Computed values

| crystal | symmetry | case | theory | remark | result | lab value |
|---|---|---|---|---|---|---|
| MnB2 (manganese diboride) | P6/mmm | - | LAK | - | average DOS within approximately ±0.4 eV of the Fermi level 0.118 states/eV per atom; maximum atom-resolved spin moment 2.985 Bohr magnetons | ordered moment = 2.6 μB (for Mn, 77 K) |
| ordered Hf0.2Ti0.8N | R-3m | C dopant on a N site (C_N) (site 3 of 3), C doping level: 6.67% | r2SCAN | - | average DOS within approximately ±0.4 eV of the Fermi level 0.385 states/eV per atom | - |
| Os | P63/mmc | neutral Os vacancy, 36-atom cell | LAK | doubtful | average DOS within approximately ±0.4 eV of the Fermi level 0.572 states/eV per atom | - |
| Cu5Zn2 | R-3m | Mn dopant on a Zn site (Mn_Zn), Mn doping level: 12.5% | PBE | - | average DOS within approximately ±0.4 eV of the Fermi level 0.348 states/eV per atom; spin polarization around the Fermi energy -12.01 %; net magnetic moment of the simulation cell (spin only) 3.024 Bohr magnetons; maximum atom-resolved spin moment 3.095 Bohr magnetons | - |
| Nb2CIn MAX phase | P6_3/mmc | - | AM05 | - | average DOS within approximately ±0.4 eV of the Fermi level 0.446 states/eV per atom | - |
| CuGaS2 (copper gallium sulfide) | P4/mmm | - | r2SCAN | - | average DOS within approximately ±0.4 eV of the Fermi level 0.361 states/eV per atom | - |
| cubic Laves phase cerium dialuminide | - | Zr dopant on a Ce site (Zr_Ce), Zr doping level: 25% | rSCAN | - | average DOS within approximately ±0.4 eV of the Fermi level 1.415 states/eV per atom; spin polarization around the Fermi energy 55.09 %; net magnetic moment of the simulation cell (spin only) 3.073 Bohr magnetons; maximum atom-resolved spin moment 0.736 Bohr magnetons | - |
| TiVSi4 | Amm2 | - | PBE | - | average DOS within approximately ±0.4 eV of the Fermi level 0.498 states/eV per atom | - |
| Mo | Im-3m | Mn substituting for Mo, 1 in 32 | PBE | - | average DOS within approximately ±0.4 eV of the Fermi level 0.708 states/eV per atom; spin polarization around the Fermi energy 6.63 %; net magnetic moment of the simulation cell (spin only) 2.723 Bohr magnetons; maximum atom-resolved spin moment 2.476 Bohr magnetons | - |
| MnFeAuAl | F-43m | neutral Mn vacancy defect (Vac_Mn), 32 atoms per supercell | PBEsol | - | average DOS within approximately ±0.4 eV of the Fermi level 0.656 states/eV per atom; spin polarization around the Fermi energy -7.40 %; net magnetic moment of the simulation cell (spin only) 36.35 Bohr magnetons; maximum atom-resolved spin moment 3.069 Bohr magnetons | - |
| ZrTaSi4 | F222 | - | r2SCAN | - | average DOS within approximately ±0.4 eV of the Fermi level 0.224 states/eV per atom | - |
| Hf3VN4 | Cmmm | C dopant on a N site (C_N) (next to 5 Hf and 1 V), 1-in-16 replacement | r2SCAN | - | average DOS within approximately ±0.4 eV of the Fermi level 0.220 states/eV per atom; spin polarization around the Fermi energy -14.74 %; net magnetic moment of the simulation cell (spin only) 7.389 Bohr magnetons; maximum atom-resolved spin moment 1.741 Bohr magnetons | - |
| VSe2 (vanadium diselenide) | P-3m1 | biaxially strained by +1.5% in the (0001) plane | LDA | - | average DOS within approximately ±0.4 eV of the Fermi level 0.721 states/eV per atom; maximum atom-resolved spin moment 0.057 Bohr magnetons | - |
| W4Ge3Si5 | Pm | neutral W vacancy (site 4 of 4), 24-atom cell | PBEsol | - | average DOS within approximately ±0.4 eV of the Fermi level 0.145 states/eV per atom | - |
| GeSiCSn | P3m1 | B dopant on a C site (B_C), 11.1% B-doped, at a (0001) biaxial strain of -3% (ordered structure's axes) | PBE | - | average DOS within approximately ±0.4 eV of the Fermi level 0.090 states/eV per atom | - |
| Ge3C | P-4m2 | - | LDA | - | average DOS within approximately ±0.4 eV of the Fermi level 0.082 states/eV per atom | - |
| TiMoN | I-4m2 | under +0.8% of biaxial strain in the (001) plane | r2SCAN | - | average DOS within approximately ±0.4 eV of the Fermi level 0.544 states/eV per atom | - |
| MoPtNi | Imm2 | - | r2SCAN | - | average DOS within approximately ±0.4 eV of the Fermi level 0.646 states/eV per atom | - |
| Mn2Co2N | Cmmm | - | PBEsol | - | average DOS within approximately ±0.4 eV of the Fermi level 0.826 states/eV per atom; spin polarization around the Fermi energy 17.37 %; maximum atom-resolved spin moment 2.073 Bohr magnetons | - |
| AgO | P42/mmc | N substituting for O, 6.25% N | r2SCAN | - | average DOS within approximately ±0.4 eV of the Fermi level 0.468 states/eV per atom | - |
| PtAu | P4/mmm | - | LDA | - | average DOS within approximately ±0.4 eV of the Fermi level 0.766 states/eV per atom | - |
| CrIr3Si4 | R3 | - | r2SCAN | - | average DOS within approximately ±0.4 eV of the Fermi level 0.469 states/eV per atom; spin polarization around the Fermi energy 12.79 %; maximum atom-resolved spin moment 0.593 Bohr magnetons | - |
| α-Ti3C2Si | - | As dopant on a Si site (As_Si), 1-in-8 replacement | r2SCAN | - | average DOS within approximately ±0.4 eV of the Fermi level 0.312 states/eV per atom | - |
| ZrOsP | P31m | As substituting for P (next to 6 Os and 3 Zr), 1 in 9 | PBEsol | doubtful: the average over energy may be far from the value at the Fermi level itself, and can even change the other way | average DOS within approximately ±0.4 eV of the Fermi level 0.465 states/eV per atom | - |
| HfTi2N3 | P-3m1 | neutral N vacancy defect (Vac_N) (next to 3 Hf and 3 Ti), 24 atoms per supercell | PBEsol | - | average DOS within approximately ±0.4 eV of the Fermi level 0.401 states/eV per atom | - |
| monoclinic BaBiO3 | C2/m | - | AM05 | - | average DOS within approximately ±0.4 eV of the Fermi level 0.112 states/eV per atom | - |
| Pd2Ni2SiGe3 | Pm | - | r2SCAN | - | average DOS within approximately ±0.4 eV of the Fermi level 0.323 states/eV per atom | - |
| L10 NiZn | - | Fe dopant on a Ni site (Fe_Ni), Fe doping level: 12.5% | LDA | - | average DOS within approximately ±0.4 eV of the Fermi level 0.525 states/eV per atom; spin polarization around the Fermi energy -32.32 %; net magnetic moment of the simulation cell (spin only) 1.948 Bohr magnetons; maximum atom-resolved spin moment 2.048 Bohr magnetons | - |
| CdZn5 | P-6m2 | neutral Zn vacancy defect (Vac_Zn) (site 3 of 3), 24 atoms per supercell | r2SCAN | - | average DOS within approximately ±0.4 eV of the Fermi level 0.243 states/eV per atom | - |
| MoGeSi | I4mm | neutral Ge vacancy, 27-atom cell | PBEsol | - | average DOS within approximately ±0.4 eV of the Fermi level 0.395 states/eV per atom | - |
| WGeSi | I4mm | In dopant on a Si site (In_Si), 1-in-9 replacement | PBE | - | average DOS within approximately ±0.4 eV of the Fermi level 0.227 states/eV per atom | - |
| InGaPSb | R3m | Ge substituting for Ga, 1 in 7 | r2SCAN | - | average DOS within approximately ±0.4 eV of the Fermi level 0.158 states/eV per atom | - |